When Ca3Pd4Al7 in C2/m is calculated with r2SCAN, the colour CIELAB (L*) is 85, the colour CIELAB (a*) is -1, the colour CIELAB (b*) is 4 and the colour CIELAB (C*) is 4.